Rh₇Pt (Fm-3m, cubic), substitutional Ag on the Pt site, 1 of 4 replaced | DFT (PBEsol) | ΔE_sub 1.23 eV